With r2SCAN+rVV10, we obtain for K2Tl2S3 (C2/m) a per-atom electron population of the occupied K(3p) states of 6.0, an occupied K 3p band center relative to the valence band maximum of -13.78 eV, a per-atom electron population of the occupied Tl(6s) states of 1.5, an occupied Tl 6s band center relative to the valence band maximum of -5.22 eV, a per-atom electron population of the occupied Tl(6p) states of 1.3 and a per-atom electron population of the occupied S(3p) states of 4.8.